DFT results

When the XPS Mo 3d signal of MoRu₇ (space group P6̄m2, no. 187) (reference: molybdenum, in space group 229) is calculated with r2SCAN, the core-electron binding energy (CEBE) measured from the Fermi level is 227.68 eV, the core-level shift is -0.22 eV, the initial-state CLS is -0.14 eV and the relaxation contribution to the binding energy shift is -0.08 eV.